| crystal | symmetry | functional | remark | result |
|---|---|---|---|---|
| CuZnF4 | C2/c, monoclinic | DFT-r2SCAN | - | maximum phonon wavenumber 571 cm-1; maximum ωLO(Γ) 568 cm-1; average phonon wavenumber 266 cm-1; first-moment Debye temperature 511 K; largest gap in the phonon spectrum 0 cm-1; phonon zero-point energy EZP 49.5 meV atom⁻¹ |
| NaSi | C2/c, monoclinic | DFT-r2SCAN | - | maximum phonon wavenumber 505 cm-1; average phonon wavenumber 188 cm-1; first-moment Debye temperature 361 K; largest gap in the phonon spectrum 102 cm-1; phonon zero-point energy EZP 35.0 meV atom⁻¹; cv at 298 K 0.894 J/g·K |
| Sr6FeIr2O12 | C2/m | r²SCAN+U | may be too low, without LO-TO splitting | maximum phonon wavenumber 785 cm-1 |
| FeVAsO6 | P42nm, tetragonal | r²SCAN+U | - | maximum phonon wavenumber 810 cm-1; average phonon wavenumber 418 cm-1; first-moment Debye temperature 802 K; largest gap in the phonon spectrum 0 cm-1; phonon zero-point energy EZP 77.7 meV atom⁻¹; cv at 298 K 0.574 J/g·K |
| orthopyroxene ZnSiO3 | - | DFT-r2SCAN | - | maximum phonon wavenumber 1137 cm-1; maximum ωLO(Γ) 1137 cm-1; average phonon wavenumber 460 cm-1; first-moment Debye temperature 883 K; largest gap in the phonon spectrum 56 cm-1; phonon zero-point energy EZP 85.6 meV atom⁻¹ |
| olivine-type Mn2SiS4 | - | DFT-r2SCAN | - | maximum phonon wavenumber 574 cm-1; maximum ωLO(Γ) 574 cm-1; average phonon wavenumber 236 cm-1; first-moment Debye temperature 453 K; largest gap in the phonon spectrum 76 cm-1; phonon zero-point energy EZP 43.9 meV atom⁻¹ |
| K2PtAs2 | Cmcm | r²SCAN+rVV10 | - | maximum phonon wavenumber 291 cm-1; average phonon wavenumber 121 cm-1; first-moment Debye temperature 232 K; largest gap in the phonon spectrum 64 cm-1; phonon zero-point energy EZP 22.5 meV atom⁻¹; cv at 298 K 0.284 J/g·K |
| C6H12N2S2 | P21/c, monoclinic | r²SCAN+rVV10 | - | maximum phonon wavenumber 3351 cm-1; maximum ωLO(Γ) 3351 cm-1; average phonon wavenumber 1242 cm-1; first-moment Debye temperature 2382 K; largest gap in the phonon spectrum 1483 cm-1; phonon zero-point energy EZP 231.0 meV atom⁻¹ |
| GdZnSn2 | P4/nmm, tetragonal | DFT-r2SCAN | - | maximum phonon wavenumber 180 cm-1; average phonon wavenumber 105 cm-1; first-moment Debye temperature 201 K; largest gap in the phonon spectrum 0 cm-1; phonon zero-point energy EZP 19.5 meV atom⁻¹; cv at 298 K 0.212 J/g·K |
| NH4BeF3 | P21/c, monoclinic | r²SCAN+rVV10 | has imaginary modes | maximum phonon wavenumber 3519 cm-1; maximum ωLO(Γ) 3519 cm-1 |
| ZrTi2O6 | Cm, monoclinic | DFT-r2SCAN | - | maximum phonon wavenumber 876 cm-1; maximum ωLO(Γ) 876 cm-1; average phonon wavenumber 385 cm-1; first-moment Debye temperature 739 K; largest gap in the phonon spectrum 0 cm-1; phonon zero-point energy EZP 71.7 meV atom⁻¹ |
| BaCo2Sn2O7 | C2/m, monoclinic | r²SCAN+U | - | maximum phonon wavenumber 778 cm-1; maximum ωLO(Γ) 775 cm-1; average phonon wavenumber 311 cm-1; first-moment Debye temperature 596 K; largest gap in the phonon spectrum 34 cm-1; phonon zero-point energy EZP 57.8 meV atom⁻¹ |
| Cu2MnTe2 | F-43m, cubic | DFT-r2SCAN | - | maximum phonon wavenumber 202 cm-1; maximum ωLO(Γ) 198 cm-1; average phonon wavenumber 118 cm-1; first-moment Debye temperature 226 K; largest gap in the phonon spectrum 0 cm-1; phonon zero-point energy EZP 21.9 meV atom⁻¹ |
| InBF4 | Pnma, orthorhombic | DFT-r2SCAN | - | maximum phonon wavenumber 1143 cm-1; maximum ωLO(Γ) 1143 cm-1; average phonon wavenumber 371 cm-1; first-moment Debye temperature 711 K; largest gap in the phonon spectrum 237 cm-1; phonon zero-point energy EZP 68.9 meV atom⁻¹ |
| delafossite CuAlO2 | R-3m | DFT-r2SCAN | - | maximum phonon wavenumber 881 cm-1; maximum ωLO(Γ) 881 cm-1; average phonon wavenumber 420 cm-1; first-moment Debye temperature 806 K; largest gap in the phonon spectrum 0 cm-1; phonon zero-point energy EZP 78.1 meV atom⁻¹ |
| MgZn2(AsO4)2 | P21/c, monoclinic | DFT-r2SCAN | - | maximum phonon wavenumber 931 cm-1; maximum ωLO(Γ) 931 cm-1; average phonon wavenumber 391 cm-1; first-moment Debye temperature 751 K; largest gap in the phonon spectrum 207 cm-1; phonon zero-point energy EZP 72.8 meV atom⁻¹ |
| GdB3O6 | C2/c, monoclinic | DFT-r2SCAN | - | maximum phonon wavenumber 1563 cm-1; maximum ωLO(Γ) 1563 cm-1; average phonon wavenumber 604 cm-1; first-moment Debye temperature 1159 K; largest gap in the phonon spectrum 29 cm-1; phonon zero-point energy EZP 112.4 meV atom⁻¹ |
| antifluorite K2O | Fm-3m, cubic | DFT-r2SCAN | - | maximum phonon wavenumber 354 cm-1; maximum ωLO(Γ) 354 cm-1; average phonon wavenumber 165 cm-1; first-moment Debye temperature 317 K; largest gap in the phonon spectrum 0 cm-1; phonon zero-point energy EZP 30.8 meV atom⁻¹ |
| SrAuF6 | P-1, triclinic | DFT-r2SCAN | - | maximum phonon wavenumber 629 cm-1; maximum ωLO(Γ) 628 cm-1; average phonon wavenumber 253 cm-1; first-moment Debye temperature 486 K; largest gap in the phonon spectrum 60 cm-1; phonon zero-point energy EZP 47.1 meV atom⁻¹ |
| Li4Sm3Ge4 | Immm, orthorhombic | DFT-r2SCAN | - | maximum phonon wavenumber 467 cm-1; average phonon wavenumber 215 cm-1; first-moment Debye temperature 413 K; largest gap in the phonon spectrum 69 cm-1; phonon zero-point energy EZP 40.0 meV atom⁻¹; cv at 298 K 0.318 J/g·K |
| YMn8Fe4 | Cm, monoclinic | DFT-r2SCAN | - | maximum phonon wavenumber 323 cm-1; average phonon wavenumber 186 cm-1; first-moment Debye temperature 356 K; largest gap in the phonon spectrum 0 cm-1; phonon zero-point energy EZP 34.5 meV atom⁻¹; cv at 298 K 0.402 J/g·K |
| Mn2TiS4 | Cm, monoclinic | DFT-r2SCAN | may be too low, without LO-TO splitting | maximum phonon wavenumber 368 cm-1 |
| VSb3Se8 | R-3m, rhombohedral | r²SCAN+rVV10 | - | maximum phonon wavenumber 276 cm-1; average phonon wavenumber 139 cm-1; first-moment Debye temperature 266 K; largest gap in the phonon spectrum 10 cm-1; phonon zero-point energy EZP 25.8 meV atom⁻¹; cv at 298 K 0.274 J/g·K |
| C4H4ON2S | P-1, triclinic | r²SCAN+rVV10 | - | maximum phonon wavenumber 3236 cm-1; maximum ωLO(Γ) 3236 cm-1; average phonon wavenumber 1047 cm-1; first-moment Debye temperature 2008 K; largest gap in the phonon spectrum 1294 cm-1; phonon zero-point energy EZP 194.7 meV atom⁻¹ |
| AuGa | Pnma | DFT-r2SCAN | - | maximum phonon wavenumber 198 cm-1; average phonon wavenumber 110 cm-1; first-moment Debye temperature 211 K; largest gap in the phonon spectrum 0 cm-1; phonon zero-point energy EZP 20.4 meV atom⁻¹; cv at 298 K 0.182 J/g·K |
| K3NaTh2O6 | C2/c | DFT-r2SCAN | - | maximum phonon wavenumber 561 cm-1; average phonon wavenumber 229 cm-1; first-moment Debye temperature 439 K; largest gap in the phonon spectrum 0 cm-1; phonon zero-point energy EZP 42.6 meV atom⁻¹; cv at 298 K 0.378 J/g·K |
| HfSnO4 | I41md | DFT-r2SCAN | - | maximum phonon wavenumber 788 cm-1; average phonon wavenumber 363 cm-1; first-moment Debye temperature 696 K; largest gap in the phonon spectrum 16 cm-1; phonon zero-point energy EZP 67.4 meV atom⁻¹; cv at 298 K 0.314 J/g·K |
| PrRuSi2 | P21/m, monoclinic | DFT-r2SCAN | - | maximum phonon wavenumber 455 cm-1; average phonon wavenumber 226 cm-1; first-moment Debye temperature 434 K; largest gap in the phonon spectrum 0 cm-1; phonon zero-point energy EZP 42.0 meV atom⁻¹; cv at 298 K 0.299 J/g·K |
| Cu3VTe3Se | R3m | DFT-r2SCAN | - | maximum phonon wavenumber 337 cm-1; maximum ωLO(Γ) 331 cm-1; average phonon wavenumber 153 cm-1; first-moment Debye temperature 293 K; largest gap in the phonon spectrum 96 cm-1; phonon zero-point energy EZP 28.4 meV atom⁻¹ |
| Rb2Co(H2P2O7)2·2H2O | P-1, triclinic | r²SCAN+U | - | maximum phonon wavenumber 3484 cm-1; maximum ωLO(Γ) 3484 cm-1; average phonon wavenumber 768 cm-1; first-moment Debye temperature 1474 K; largest gap in the phonon spectrum 899 cm-1; phonon zero-point energy EZP 142.9 meV atom⁻¹ |
| CaIn2F8 | C2/m | DFT-r2SCAN | - | maximum phonon wavenumber 627 cm-1; maximum ωLO(Γ) 627 cm-1; average phonon wavenumber 261 cm-1; first-moment Debye temperature 500 K; largest gap in the phonon spectrum 57 cm-1; phonon zero-point energy EZP 48.5 meV atom⁻¹ |
| Ca2RhZrO6 | P21/c, monoclinic | DFT-r2SCAN | may be too low, without LO-TO splitting | maximum phonon wavenumber 763 cm-1 |